DFT results

Within rev-vdW-DF2, the band of the bend of OH bonded to two Ga (mixed with the bend of OH bonded to Ga; the 5th highest in wavenumber of 6 such; 5 modes per cell) on hydroxyl-terminated beta-Ga2O3(010) with 5.8 terminal and 5.8 bridged OH per nm² (A_cell = 1.4 nm²) (remark: not checked against measurements) is found to have an integrated IR absorption intensity per cell, polarised along the surface normal of 32 km/mol. Within TASK on r2SCAN geometries, Al-substituted 4H-SiC (P63mc, dopant concentration 3.8×10²⁰ cm⁻³, 0.781% of Si positions) (neutral dopants periodically arranged on hexagonal sites (4 C neighbors, symmetry 3m), undoped lattice constants from r2SCAN, SOC omitted) (remark: not checked against measurements; another form is close in energy, and other methods may prefer it) is found to have a depth of the Fermi level below the VBM of 0.073 eV and an energy difference between the conduction band edge and the Fermi level (Ec − EF) of 2.988 eV. Within CCSD(T)//ωB97X-D3(BJ), the gas-phase dissociation Al(NEtMe2) → Al + NEtMe2 (remark: not checked against measurements) is found to have a bond dissociation energy (BDE) at 0 K of 0.66 eV. Within r2SCAN ΔSCF, an In atom (with a share of the trapped electrons; neighbours O at 2.13, 2.13 and 2.14 Å; nearest metal Zn at 2.92 Å; 2.63 Å from the defect) at an O vacancy holding one H (charge -1; as H on metal; the missing O was bonded to 4 In; nearest metals In at 2.2 Å, In at 2.4 Å, In at 2.5 Å, In at 2.6 Å and In at 2.6 Å) in amorphous indium gallium zinc oxide with an atomic ratio of In:Ga:Zn = 10:1:1 (remark: not checked against measurements; a learned potential made the glass; it may ionize in a larger cell; metals trap two of the electrons, and in HSE06 such forms are almost never as stable as charge +1; without the cell's charged background, about 0.2 eV higher per unit of positive charge) is found to have a core-electron binding energy shift ΔCEBE of In 3d from the In mean in the defect-free film of -0.16 eV. the reaction cyclo[CH(Si)CHCHCHCH]* → (Cp)* + Si* on Ru/Si-terminated CsCl-type RuSi(110) was studied in rev-vdW-DF2, where its Si–C distance in the transition state, breaking bond equals 2.43 angstrom, its abs(ν_imag) at the TS, rigid slab equals 40 cm⁻¹, its net charge on the adsorbate at the saddle point (Bader partitioning) equals -0.22 e and its ZPE correction to the forward barrier equals -0.03 eV. the lithium niobium oxide LiNbO3 (space group R3c) (LiNbO3-type phase, under pure shear stress on (0001) along [-1100]) was studied in r2SCAN meta-GGA, where its min. phonon freq. (17.5% shear strain, small-supercell q-points, excl. Γ acoustic modes, imaginary if < 0) equals 2.74 THz. Within GGA-PBEsol, monoclinic (P21/c) ZrO2 with Gd on 12.5% of the cation sites and F on 6.25% of the anion sites (stress-free, one quasi-random Zr28Gd4O60F4 cell) (remark: not checked against measurements) is found to have an average ion-clamped dielectric constant ε∞ of 5.04. wurtzite AlN with Si on an Al site and C on an N site, paired, at the 180° domain wall on (11-20) (armchair inversion domain wall, net defect charge 0, positions (0.333, 0.667, 0) and (-0.333, 0.333, 0) in the non-polar parent unit cell, 107 Å² of wall per defect pair) was studied in PBEsol on r2SCAN+rVV10 geometries (remark: not checked against measurements), where its energy of attraction between the defect and the domain wall (negative if they repel) equals 0.034 eV and its unsigned energy difference of the defect between the two domains equals 0.000 eV. TiCl4 on fluorinated α-Al2O3(0001), bridging F density 15.3 × 10¹⁴ cm⁻² (non-dissociative adsorption, θ = 0.73 nm⁻²) was studied in r2SCAN+rVV10, where its shortest non-bonded adsorbate Cl to surface F distance equals 3.24 angstrom and its largest Ti-Cl bond length change upon adsorption equals 0.001 angstrom. An O atom (bonded to 1 In, 1 Ga and 1 Zn; 3.20 Å from the defect) at interstitial H (charge -1; as H on metal; nearest metals Ga at 1.6 Å, In at 2.1 Å, Ga at 2.9 Å, Ga at 3.3 Å and Ga at 3.7 Å) in amorphous In-Ga-Zn oxide (In:Ga:Zn = 2:1:1) was studied in r2SCAN meta-GGA (remark: such values missed their lab check; a learned potential made the glass; usually not the lowest form at this charge; includes a lasting rearrangement of the glass), where its ¹⁷O C_Q equals 4.76 MHz and its η (EFG) equals 0.81. Within r2SCAN+rVV10//rev-vdW-DF2, the reaction Al(N(CH3)2)(CH3)* → Al(CH3)* + N(CH3)2* on Mo(321) (remark: this method puts whole depositions too far uphill) is found to have a reaction energy relative to isolated adsorbed species, without coadsorbate interactions of -0.77 eV. Within HSE06 hybrid DFT, Ge_C in Si2CN4 (space group Aea2) (remark: this charge state isn't settled) is found to have a closest germanium–nitrogen distance, charge state -2 of 1.79 angstrom, a displacement of Ge from the lattice site in charge state -2 of 1.31 angstrom, a closest germanium–nitrogen distance, charge state -4 of 1.79 angstrom and a displacement of Ge from the lattice site in charge state -4 of 1.39 angstrom. The adsorbed product of the step NH2* → NH* + H* (earlier: NH2 is adsorbed alone) on bare Ru(0001) surface (θ = 0.99 nm⁻²) was studied in r2SCAN on r2SCAN+rVV10 geometries (remark: the product may have lower forms), where its surface work function in the presence of the adsorbate equals 4.75 eV. Within ωB97M-V//ωB97X-D3(BJ), the gas-phase ion-pair formation e⁻ + TiCl(NMe2)2 → Ti(NMe2)2⁺ + Cl⁻ + e⁻ (remark: not checked against measurements) is found to have a reaction threshold energy from thermochemistry at 0 K of 7.26 eV. Within ωB97X-D3(BJ), gaseous Ru(allyl)I(CO)3 (name: (allyl)tricarbonyliodoruthenium) is found to have a shortest centre–ligand Ru–C bond distance of 1.888 angstrom, a maximum centre-to-ligand Ru–C distance of 2.233 angstrom, a Ru–I interatomic distance of 2.724 angstrom, a min ∠C-Ru-C of 93 °, a maximum C-Ru-C angle of 100 ° and a θ_min(C–Ru–I) of 83 °. Within ωB97X-D3(BJ), gaseous AuMe(CNMe) (name: methyl(methyl isocyanide)gold) is found to have a Hirshfeld charge q(Au) of 0.14 e, a Hirshfeld charge on the CH₃ ligand of -0.30 e and a Hirshfeld charge on the methyl isocyanide ligand of 0.15 e. the gas-phase dissociative ionization e⁻ + CH3CHFCH3 → CH3CFCH3 + H⁺ + 2 e⁻ (parent molecule: 2-fluoropropane) was studied in ωB97M-V//ωB97X-D3(BJ), where its reaction threshold energy from thermochemistry at 0 K equals 17.57 eV. The reaction O-H* + Hf(MeCp)2Me(OMe) → O-Hf(MeCp)2(OMe)* + CH4 (Hf(MeCp)2Me(OMe) = methoxo(methyl)bis(methylcyclopentadienyl)hafnium) at a full inhibitor layer of trimethoxy(propyl)silane (bound by Si(nPr)(OMe)3 + H* → SiC5H13O2* + CH4O; 2.5 per nm²) on amorphous HfO2 with 6.7 OH/nm² (surface cell area 1.19 nm², p = 10 Pa) was studied in transition-state theory on HSE06-D3(BJ)//r2SCAN+rVV10 (remark: not checked against measurements; from a constrained structure, not a true saddle; one patch of a glass that a learned potential made; with estimated vibrations), where its log10 of the first-order rate constant for reaction of the adsorbed species, in s⁻¹, at 250 °C equals -35.7. CH3CC* on Si-terminated PtSi(011) (setting with b < a < c) was studied in r2SCAN+rVV10//rev-vdW-DF2 (remark: the same calculation in rev-vdW-DF2 missed its lab check), where its formation energy referenced to gas-phase CH4 and H2 equals 4.02 eV. gaseous GaMe(tBu) (name: (tert-butyl)(methyl)gallium) was studied in ωB97X-D3(BJ), where its zero point energy (ZPE) equals 4.250 eV. Within HSE06 hybrid DFT, Re_Zn in zinc oxide ZnO is found to have a zero-phonon line for hole capture in charge state +2 of 1.93 eV, a Franck–Condon shift for hole capture at charge +2 of 0.80 eV, an average phonon energy for hole capture in charge state +2 of 70 meV, a Huang–Rhys factor S (lower bound, hole capture, q = +2) of 11.5, a classical nonradiative hole-trapping barrier (defect charge +2 before capture) of 0.39 eV and a PL band maximum ħω_max for radiative capture of a VBM hole in charge state +2 of 1.12 eV. Within GGA-PBEsol, Si on Rh's site paired with one Rh vacancy in rhodium silicide RhSi (space group P213) (remark: the same calculation in r2SCAN missed its lab check on diffusion in compounds) is found to have an effective energy of formation of the defect at 300 °C, stoichiometric crystal of 5.18 eV. An O atom (bonded to 3 In and 1 Zn; 3.92 Å from the defect) at an O vacancy holding two H (charge +2; as one H on metal and a hydroxyl; the missing O was bonded to 4 In; nearest metals In at 2.0 Å, In at 2.1 Å, In at 2.4 Å, In at 2.6 Å and In at 3.5 Å) in amorphous In-Zn oxide (In:Zn = 1:1) was studied in r2SCAN meta-GGA (remark: such values missed their lab check; a learned potential made the glass), where its ¹⁷O C_Q equals -1.79 MHz and its η (EFG) equals 0.58. The (V_Si–F_i) defect complex in Si (charge -1, spin 1, about C3v symmetry, nucleus: F with 1 Si at 1.63 Å, part of the defect, 2.82 Å from the atom with the most spin) was studied in HSE06 hybrid DFT (remark: rough, as it's sensitive to the k-mesh; in a test radical the isotropic part was over 25% off the all-electron value), where its smallest-magnitude principal value of the ¹⁹F hyperfine tensor equals 5.35 MHz, its ¹⁹F principal hyperfine coupling constant (intermediate in magnitude) equals 5.35 MHz, its largest-magnitude principal value of the ¹⁹F hyperfine tensor equals -16.3 MHz and its core-polarisation correction to a_iso(¹⁹F) equals -17.2 MHz. Within HISS, a Ge vacancy near the SiO2/Si0.75Ge0.25(001) interface (Si0.75Ge0.25 strained to Si) (0.5 Å into the Si0.75Ge0.25 from interface 1, at a site bonded to 1 Ge + 3 Si, Fermi level at the VBM of Si0.75Ge0.25, against Ge) (remark: one site in one model; includes a wider rearrangement of the stack; a lower state of another sort isn't counted; not checked against measurements) is found to have a formation energy of the defect with charge q = -2 of 4.46 eV. a single antimony atom substituted into the rhodium lattice 4.0 Å beneath the (110) face was studied in rev-vdW-DF2 (remark: this method missed its lab check on pure metals), where its substitutional incorporation energy (Sb source: gaseous SbH3 minus 3/2 H2, Rh sink: crystalline Rh) equals -1.84 eV and its energy change on moving the impurity to this site from an equivalent site 5.2 Å below the surface equals -0.08 eV. the gas-phase dissociative electron attachment e⁻ + InHMe → InMe + H⁻ was studied in ωB97M-V//ωB97X-D3(BJ) (remark: not checked against measurements), where its reaction threshold energy from thermochemistry at 0 K equals 0.65 eV. Within LAK on r2SCAN geometries, Si3Ge:B (P-4m2, [B] = 1.9×10²⁰ cm⁻³, 1.56% of Ge sites) (chemically ordered alloy, periodic neutral impurities, r2SCAN lattice of the undoped host, spin-orbit coupling neglected) (remark: not checked against measurements) is found to have an impurity potential seen by holes 0.08 eV from EV at a crystal momentum transfer of 0.40 Å⁻¹ (rms matrix element × V_cell) of 68 eV Å³. an adatom of S on the S face on free-standing monolayer WSSe (Janus 2H) was studied in HSE06 hybrid DFT (remark: such values missed their lab check), where its charge-state transition level (0/−) referenced to the VBM equals 2.56 eV, its charge-state transition level (0/−) under the CBM equals -0.32 eV and its ε(0/-1) − E_vac equals -3.25 eV. Within HSE06 hybrid DFT, Co_Sn in rutile SnO2 (remark: less sure for a partly filled d or f shell; the host's gap may be too narrow; this method missed its lab check) is found to have a charge-state transition level (0/−) referenced to the VBM of 1.06 eV and a charge-state transition level (0/−) under the CBM of 1.80 eV. Within DFT-LDA, wurtzite-type ZnO with beryllium substituted on 41.7% of the cation sites (single-domain, fully relaxed Zn28Be20O48 supercell, one special quasi-random structure) (remark: the same calculation in r2SCAN+rVV10 missed its lab check) is found to have a piezoelectric strain coefficient d33 of 5.6 pm/V, a piezoelectric strain coefficient d31 of -3.0 pm/V, a piezoelectric strain coefficient d15 of -6.4 pm/V and a clamped-film piezoelectric coefficient d33,f along c of 3.09 pm/V. Within ωB97M-V/SMD//B3LYP-D4, the aqueous cleavage of the Si-N bond of Si(OSiH3)(NH2)2-NHSiH3 (a cluster model of silicon oxynitride) by acid hydrolysis with H3O⁺ (3 further explicit waters, etchant at 1 mol/L, associative path) (remark: this method missed its lab check) is found to have a ΔE_elec of the adduct intermediate Int3 vs. separated reactants of -150.5 kJ mol⁻¹, an electronic energy of the fourth transition state relative to the separated reactants (Si-O forms) of -112.3 kJ/mol, an electronic energy ΔE of the fourth reaction intermediate (adduct) referenced to infinitely separated reactants of -125.1 kJ mol⁻¹, an electronic energy of the fifth transition state relative to the separated reactants (3 H transfers) of -98.2 kJ/mol, a ΔE_elec(separated reactants → adduct IM5) of -169.8 kJ mol⁻¹ and an electronic energy of the sixth transition state relative to the separated reactants (Si-N breaks) of -145.6 kJ/mol.